Computed values

EAM (force field) predicts that MgPd5 (space group Cmmm) (under 1.5 GPa) has a lowest ω_opt(Γ) (< 0 if imaginary) of 108.4 cm^-1.
r2SCAN meta-GGA gives MgBiS2I (space group C2/m) a lowest ω_opt(Γ) (< 0 if imaginary) of 29.73 cm^-1.